As measured, InSe (rhombohedral, R3m) has a formation enthalpy of -118 kJ/mol (298 K). According to WC, InSe (Pnnm) (starting from orthorhombic Pnnm) (remark: doubtful: it includes the strain energy of another functional's geometry) has a formation energy of -0.47 eV per atom.
According to GGA-PBEsol, thortveitite-type In2Ge2O7 (under uniaxial strain of -1.2% in the [001] direction) has a mean electron effective mass of 0.24 electron masses.
At the TPSS level, a nanosheet of CdInAlS4 (remark: doubtful) shows an ionization potential of 5.35 eV.
According to LAK, NaLaZr2O6 (P4/mmm) has a formation energy of -3.51 eV per atom.
At the DFT-LDA level, NiSe2 (Pa-3) (under biaxial strain of +3% in the (111) plane) shows a density of states within about 0.4 eV of the Fermi level of 0.633 states/eV per atom.
According to r2SCAN+rVV10, GeSi5C6 (P3m1) has a calculated smallest direct gap of 3.499 eV.
According to DFT-LDA, La3Si2 (P4/mbm) (at 2 GPa) has a density of states within about 0.2 eV of the Fermi level of 1.112 states/eV per atom.
At the GGA-PBEsol level, Ni2In (P6_3/mmc) (constrained to the Cu2In lattice) shows a largest spin moment on one atom of 0.000 μB.
According to GGA-PBEsol, LiSnH3 (P4mm) (remark: doubtful: the gap is so narrow that the bands may be crossed or inverted) has a calculated band gap of 0.10 eV.
At the PET-OMat-S (machine-learned potential) level, TiMoN (I-4m2) (+1.6% equibiaxial strain in (001), other strain components zero) shows an energy relative to the unstrained cell of 10.46 meV/atom and a mean in-plane stress, positive in tension of 8.055 GPa.
According to HSE06+D3(BJ), Sn2S3Se (Cm) (Cm order with 33% unlike pairs) has a calculated band gap of 1.33 eV.
According to HSE06+D3(BJ), TiSiC2 (P3m1) (under biaxial strain of +2% in the (0001) plane) has a calculated smallest direct gap of 2.110 eV.